{"compound": "Cl-decorated interface (8.2 Cl/nm²) between two Si-terminated fluorite CoSi2(111) crystals", "system": "from bottom to top, no twist between close-packed directions, aligned leads", "method": "LAK + Landauer transport", "remark": "the same calculation in r2SCAN missed its lab check on sharp joins of pure metals; an idealized interface; a lead's crystal is distorted beside the interface; a lower structure may exist", "resistance–area product (RA) [fΩ m²]": 116, "Landauer conductance per unit area [×10¹⁵ S/m²]": 0.008553}
{"compound": "the (31-41) twin boundary in WC-type TaN", "method": "LAK + Landauer transport", "remark": "the same calculation in r2SCAN missed its lab check on pure metals' clean boundaries; sensitive to the cell, as the crystal has few channels", "resistance–area product (RA) [fΩ m²]": 47.6, "average electron reflection coefficient [%]": 57.4, "Landauer conductance per unit area [×10¹⁵ S/m²]": 0.01207}
{"compound": "the Σ3 (441)/(225)[1-10] asymmetric tilt grain boundary in bcc Ta", "method": "PBEsol + Landauer transport", "remark": "the same calculation in r2SCAN missed its lab check; may include another fault beside the boundary; a lower structure may exist; may depend on the cell's size", "resistance–area product (RA) [fΩ m²]": 1.10, "mean electron reflection probability for incidence from the (441) grain [%]": 65.9, "mean electron reflection probability for incidence from the (225) grain [%]": 66.3, "Landauer conductance per unit area [×10¹⁵ S/m²]": 0.6003}
{"compound": "the Σ85 (760)[001] symmetric tilt grain boundary in fcc Rh", "method": "r²SCAN + Landauer transport", "remark": "this method missed its lab check; a lower structure may exist; may depend on the cell's size; may not be converged", "resistance–area product (RA) [fΩ m²]": 0.114, "average electron reflection coefficient [%]": 20.9, "Landauer conductance per unit area [×10¹⁵ S/m²]": 1.836}
{"compound": "L12 Al3Sc(111) / one sheet of h-BN / L12 Al3Sc(111) junction", "system": "listed from the bottom up, matched at 3:16:3 surface cells, each crystal's close-packed rows turned from the last one's by 30° then 30°, the two leads aligned, taking the sheet's zigzag rows", "method": "LAK + Landauer transport", "remark": "the same calculation in r2SCAN missed its lab check on sharp joins of pure metals; an idealized interface; may not be converged", "resistance–area product (RA) [fΩ m²]": 42.1, "average electron reflection coefficient [%]": 95.8, "Landauer conductance per unit area [×10¹⁵ S/m²]": 0.02273}
{"compound": "L10 TiAl(101) / 7 atomic planes of N-terminated rock-salt TiN(111) / L10 TiAl(101) junction", "system": "stacked bottom to top, 2:4:2 surface unit cells, max. strain 4%, parallel close-packed directions, aligned electrodes", "method": "PBEsol + Landauer transport", "remark": "the same calculation in r2SCAN missed its lab check on sharp joins of pure metals; an idealized interface; its magnetic state is unsure", "resistance–area product (RA) [fΩ m²]": 2.06, "average electron reflection coefficient [%]": 64.2, "Landauer conductance per unit area [×10¹⁵ S/m²]": 0.3120}
{"compound": "[1-210]-tilt symmetric grain boundary on (10-16) in hcp-Hf", "method": "PBEsol with spin–orbit coupling + Landauer transport", "remark": "the same calculation in r2SCAN missed its lab check", "resistance–area product (RA) [fΩ m²]": 3.28, "average electron reflection coefficient [%]": 65.5, "Landauer conductance per unit area [×10¹⁵ S/m²]": 0.1995}
{"compound": "the fcc Rh(111) / about 10 Å of melt-quenched Ti2ON / fcc Rh(111) junction", "system": "the lowest in energy of 3 small samples, listed from the bottom up, close-packed rows parallel, the two leads aligned", "method": "LDA + Landauer transport", "remark": "the same calculation in r2SCAN missed its lab check on sharp joins of pure metals; a learned potential made the glass; its magnetic state is unsure", "resistance–area product (RA) [fΩ m²]": 4.68, "average electron reflection coefficient [%]": 91.2, "Landauer conductance per unit area [×10¹⁵ S/m²]": 0.1947}